Computed values

ZrO2 (Pca2₁) doped with Ce at 12.5% of the cation sublattice, (001) film, +2% epitaxial strain, one Zr28Ce4O64 SQS supercell
functional: r2SCAN+rVV10
mean net Bader charge of Ce: 2.41 e
mean net Bader charge of Zr: 2.69 e
mean net Bader charge of O: -1.33 e

4H-SiC in P63mc, Y on C's site, 4H polytype, quasi-cubic (k) C site, charge +2, 1 unpaired electron, Y relaxed off the site, no free-carrier scattering, averaged over directions
functional: PBEsol (partly with r2SCAN force constants) + T-matrix and Boltzmann transport
remark: the same calculation in r2SCAN missed its lab check on dopants that give free carriers; the defect's scattering is probably a little low; leaves out scattering by the defect's spin or reorientation; rough, as it's largely extrapolated to long waves; from a small supercell, whose images affect the defect strongly
lattice thermal conductivity at 300 K for a defect concentration of 1 × 10²¹ cm⁻³: 35.0 W/m·K

zinc blende AsGa in F-43m, #216, Ga-on-As antisite (Ga_{As}), charge -1, spin 1/2, about C3v symmetry, nucleus: As with 4 Ga at 2.45 to 2.46 Å, 4.1 Å from the atom with the most spin, mean of 3 alike
functional: DFT-HSE06
quadrupole coupling constant e²qQ/h of ⁷⁵As: 15.5 MHz
quadrupolar asymmetry parameter ηQ: 0.31
spin density integrated over the atom's Voronoi cell: 0.046 electrons
site-projected net spin of s character (PAW sphere): 0.002 electrons
local p-channel spin population (PAW-sphere projection): 0.023 electrons
d-orbital spin population in the atom's PAW sphere: 0.001 electrons

monoclinic HfO2, vacancy–F defect pair (V_{O}–F_{O}), charge 0, spin 1/2, on the O site with 4 Hf at a mean 2.20 Å and the O site with 3 Hf at a mean 2.08 Å, about C1 symmetry, nucleus: Hf with 6 O at 2.03 to 2.28 Å, 3.28 Å from the atom with the most spin
functional: DD-PBE0 on HSE06 geometries
remark: hardly checked against measurements for such a metal; the orbital term is left out, and may be large; the isotropic part lacks core polarization
A_iso(¹⁷⁷Hf): -3.46 MHz
¹⁷⁷Hf dipolar HFC A_dip (A∥ = A_iso + 2A_dip): -2.80 MHz

the reaction N2H4* + O* → NH2NH* + OH* on Mo(321)
functional: harmonic transition-state theory on RPBE//rev-vdW-DF2
remark: the barrier may be too low, as DFT didn't follow the whole path
log10 of the forward rate coefficient in s⁻¹ per surface site at 200 °C, for unit coverages of the reactants: 8.0
log10 of the forward rate coefficient in s⁻¹ per surface site at 300 °C, for unit coverages of the reactants: 8.7
log10 of the forward rate coefficient in s⁻¹ per surface site at 400 °C, for unit coverages of the reactants: 9.2
log10 kb (s⁻¹ per site, unit coverages) at 300 °C: 5.4

near-interface O vacancy in Al2O3/Al0.25Ga0.75N(0001), 4.8 Å into the amorphous Al2O3 from interface 1, the Ga face, (0001), of Al0.25Ga0.75N against Al2O3, total charge +1, reaction: H in the O vacancy → the vacancy + H on a nearby anion
functional: HISS
remark: one path at one site in one model; not checked against measurements
forward activation energy: 2.71 eV
reverse energy barrier: 0.80 eV
ΔE_rxn: 1.91 eV

SiO2 in a low-density amorphous state, one H2O molecule, at rest in the lowest-energy site of one cell, centered 2.99 Å from the nearest atom of the pristine glass, shortest contact H–O 2.39 Å
functional: r2SCAN+rVV10
remark: the glass is a bond-switching model
overall charge on the molecule by Bader partitioning: -0.01 e
internuclear distance of the longest bond in the molecule: 0.969 Å
largest single-atom displacement of the glass network: 0.11 Å
glass deformation energy E_def: 0.04 eV

Ge in place of one Si atom 4.5 Å below the Si-terminated CoSi2(111) surface
functional: rev-vdW-DF2
Ge height above the topmost atoms of the clean surface: -4.52 Å
off-center displacement of Ge: 0.02 Å
Ge–Co nearest-neighbour distance: 2.34 Å
Ge–Si nearest-neighbour distance: 2.71 Å
Bader effective charge of Ge: 0.21 e
maximum atomic displacement d_max in the host: 0.04 Å

hydroxylated (-111) face of monoclinic-phase ZrO2 bearing 4.5 bridging OH groups per square nanometer, Cl atom (in Cl3Hf; bonded to Hf, and to Zr of the surface) of the adsorbed product of the step O-H* + HfCl4 → O-HfCl3* + HCl, areal coverage of 0.75 per square nanometer
functional: r2SCAN on r2SCAN+rVV10 geometries
remark: the product may have lower forms
ground-state partial charge on Cl from Bader analysis: -0.72 e
Bader charge of Cl with the core hole (hole charge included): 0.03 e
ΔN_Bader of the adsorbate (core-hole state minus ground state, overestimates charge transfer): 0.22

gaseous Ni(OAc)2, name: bis(acetato)nickel
functional: ωB97M-V without VV10//ωB97X-D3(BJ)
remark: a ground state's spin is unsure
dipole moment: 0.12 D

Cl in place of one Co atom 2.1 Å below the Al/Co-terminated CoAl(110) surface, Cl relaxes off the site
functional: r2SCAN+rVV10 on rescaled rev-vdW-DF2 geometries
remark: the same calculation in rev-vdW-DF2 missed its lab check on pure metals; the slab may have a lower magnetic state
substitutional defect formation energy E_f (Cl source: gaseous HCl − ½ H2, Co sink: ferromagnetic solid Co): 3.96 eV
seg. energy (ref. like site at depth 4.1 Å, negative favors this site): -1.54 eV

TiHBr3(ads) → TiBr3(ads) + H(ads) on Al-terminated Al3Ti(110)
functional: harmonic transition-state theory on r2SCAN+rVV10//rev-vdW-DF2
remark: the same calculation in rev-vdW-DF2 missed its lab check on barriers; may include the slab's own magnetism; the program warned about an electronic state
log10 kb (s⁻¹ per site, unit coverages) at 300 °C: 9.6